First-principles data

With r²SCAN, we obtain for trigonal Sn₃Ge₂C₇ (space group #156) a ΔE_f of 0.98 eV/atom.
With HSE, we obtain for orthorhombic MgHF (space group #46) a ΔE_f of -1.94 eV/atom.
Calculations on orthorhombic PbCd₃Se₃Te (space group #25) with GGA-PBEsol yield a ΔE_f of -0.43 eV/atom.
Calculations on monoclinic Ca₃Bi₃As₂PS₃ (space group #8) with TM (remark: doubtful: it includes the strain energy of another functional's geometry) yield a ΔE_f of -0.99 eV/atom.
Calculations on monoclinic CsRb₂I₃Br₆ (space group #12) with GGA-PBEsol yield a ΔE_f of -1.14 eV/atom.
Calculations on ZrSn2S6 (space group P-31c) with rev-vdW-DF2 yield a ΔE_f of -0.83 eV/atom.
Calculations on monoclinic V₅Pt (space group #12) with WC (remark: doubtful: it includes the strain energy of another functional's geometry) yield a ΔE_f of -0.29 eV/atom.
Calculations on tetragonal NiPtAl₂ (space group #123) with RPA@r2SCAN yield a ΔE_f of -0.77 eV/atom.